First-principles data

isolated Hf adatom on Zn(0001)
functional: r2SCAN+rVV10
distance to the nearest Zn atom (at the easiest hop's saddle): 2.66 Å
height above the clean surface's outermost atom (at the easiest hop's saddle): 2.07 Å
Bader charge (at the easiest hop's saddle): 0.72 e
magnitude of its Hirshfeld spin moment (at the easiest hop's saddle): 1.14 μB